Simulation summary

1. ordered Mg0.25Zn0.75Sn0.5Si0.5N2 [C2], +1.2% uniaxial strain along [100]: PBE longest distance from Sn to its first shell of neighbours 2.087 Å, mean transverse strain -0.340 %
2. ordered Sn0.25Si0.75 [Fmm2], +1.5% biaxial strain in the (010) plane: PBEsol longest distance from Sn to its first shell of neighbours 2.630 Å, strain normal to the (010) plane -1.416 %
3. ordered Sn1.5Ge0.5SiN4 [Pm], +1.5% biaxial strain in the (001) plane: PBE longest distance from Sn to its first shell of neighbours 2.097 Å, strain normal to the (001) plane -1.230 %
4. ordered SnS1.25Se0.5Te0.25 [Cm], +0.75% biaxial strain in the (001) plane: r2SCAN longest distance from Sn to its first shell of neighbours 2.892 Å, strain normal to the (001) plane -0.350 %
5. SnGe2N4 [Imma], +0.75% biaxial strain in the (001) plane: PBE longest distance from Sn to its first shell of neighbours 2.157 Å, strain normal to the (001) plane -0.612 %
6. VSnS4 [Cmmm]: PBEsol longest distance from Sn to its first shell of neighbours 2.586 Å
7. tin sulfide (SnS) [Pnma]: PBEsol longest distance from Sn to its first shell of neighbours 2.677 Å
8. ordered Sn0.5Ge0.5 [C2/m], +3% biaxial strain in the (010) plane: PBEsol longest distance from Sn to its first shell of neighbours 3.455 Å, strain normal to the (010) plane -4.708 %